Computed values

- NiAu₁₄In in Amm2, orthorhombic: r2SCAN 3d-projected local density of states at the Fermi level per eV per nickel atom 0.97, 5d-projected local density of states at the Fermi level per eV per gold atom 0.088, 5s-projected local density of states at the Fermi level per eV per indium atom 0.095, 5p-projected local density of states at the Fermi level per eV per indium atom 0.50
- Na5Ce3Se8 in R-3m: r²SCAN+rVV10 5d-projected local density of states at the Fermi level per eV per cerium atom 0.006, 4f-projected local density of states at the Fermi level per eV per cerium atom 4.87, 4p-projected local density of states at the Fermi level per eV per selenium atom 0.005